cadmium selenide CdSe [No. 194], relaxed from C2/m by RPA@r2SCAN → energy relative to the NiAs-type phase -21.83 meV per atom